According to PBEsol, In3Al2P4Sb (R3m) has a near-Fermi-level density of states (DOS, window half-width ≈ 0.2 eV) of 0.079 states/eV per atom.

At the r2SCAN level, monoclinic HgBeS2 (Cm) shows a Be-site bond length averaged over the 4 nearest neighbours of 2.146 angstrom.

According to PBEsol, rhombohedral Yb2BiTe (R-3m) has an elastic tensor component C44 of 41.08 GPa, a Poisson's ratio (Voigt–Reuss–Hill average) of 0.288, a polycrystalline longitudinal sound velocity of 2.774 km s⁻¹, a S-wave velocity of the polycrystalline material of 1.513 km s⁻¹ and a Debye temperature from elastic constants of 161.5 K.

At the r2SCAN+D3(BJ) level, Rb2SrCd2O4 (C2/m) (remark: doubtful: it includes the strain energy of another functional's geometry) shows a ΔE_f of -1.68 eV per atom.

According to PBEsol, rhombohedral BaCrF6 (R-3m) has a near-Fermi-level density of states (DOS, window half-width ≈ 0.2 eV) of 0.911 states/eV per atom, a spin polarization P close to the Fermi level of 100 % and a highest spin moment of any atom of 1.694 Bohr magnetons.

According to evGW@r2SCAN, tetragonal Rb2BeO2 (I4/mmm) (on the lattice of K2BeO2) has a calculated smallest direct gap of 6.125 eV.

At the r2SCAN level, rhombohedral ordered In0.2Ga0.4Al0.4N (R3m) shows a mean atomic volume of 11.8 Å³ per atom.

According to r2SCAN+D3(BJ), KGaGeS4 (I-4) (remark: doubtful) has a hole eff. mass (directional harmonic avg.) of 1.923 mₑ.

According to HISS, tetragonal Hf2RhAu3 (P4mm) (+1% uniaxial strain along [110], other dimensions held) has a calculated E_g of 0.00 eV.

At the PBEsol level, monoclinic Cu2Ag2In (Cm) shows a near-Fermi-level density of states (DOS, window half-width ≈ 0.4 eV) of 0.278 states/eV per atom, a highest zone-center phonon frequency of the computed cell of 185.3 cm^-1 and a mixing enthalpy with respect to I4/m Ag4In and I4/m Cu4In of 55.70 meV/atom.

At the r2SCAN level, Ba2SrLa3Ca6 (I4mm) shows a lowest zone-center optical phonon frequency (negative if imaginary) of 44.29 cm^-1.

At the PBEsol level, monoclinic AgAu3Br3I (Cm) shows a mean atomic volume of 31.0 Å³ per atom.

According to r2SCAN, ScRuCo2C (P4/mmm) (-1% biaxial strain in the (001) plane) has a mean atomic volume of 11.7 Å³ per atom.

At the mTASK level, In2Se2S (Cm) shows a calculated E_g of 2.05 eV.

According to PBEsol+DMFT, HfMoS3Te (P3m1) has a maximum dynamically screened moment of a d shell in the paramagnetic state of 0.101 Bohr magnetons, a largest instantaneous d-shell magnetic moment of 1.751 Bohr magnetons and a quasiparticle mass enhancement of 1.024.

At the LDA level, tetragonal ZrCdGa2 (P4/mmm) shows a near-Fermi-level density of states (DOS, window half-width ≈ 0.2 eV) of 0.305 states/eV per atom.

According to HSE06, tetragonal YTiSe (P4/nmm) has an incompressibility of 80 GPa.

At the PBEsol level, tetragonal EuAgSeF (P4/nmm) shows a ΔE_f of -2.00 eV per atom.

At the r2SCAN level, tetragonal PdAu2In (P4/mmm) shows an incompressibility of 144 GPa.

At the r2SCAN level, tetragonal ordered Rb0.5Na0.5MgSb (P4mm) shows an effective mass of electrons of 0.18 mₑ.

At the LDA level, rock-salt indium phosphide (Fm-3m) (-2.25% uniaxial strain along [111], other dimensions held) shows a lowest zone-center optical phonon frequency (negative if imaginary) of 188.5 cm^-1.

According to PBEsol+DMFT, Cu2Sb-type manganese aluminum germanide (-2% uniaxial strain along [001]) has a maximum dynamically screened moment of a d shell in the paramagnetic state of 2.011 Bohr magnetons and a largest instantaneous d-shell magnetic moment of 2.621 Bohr magnetons.

At the PBEsol level, tetragonal HfCuSi2 (P4/nmm) (+1.2% biaxial strain in the (001) plane) shows a mean atomic volume of 15.0 Å³ per atom.

According to r2SCAN, Zn2Hg4Se5Te (P3m1) (remark: without LO-TO splitting) has a highest-frequency Γ mode without LO–TO splitting of 217 cm^-1.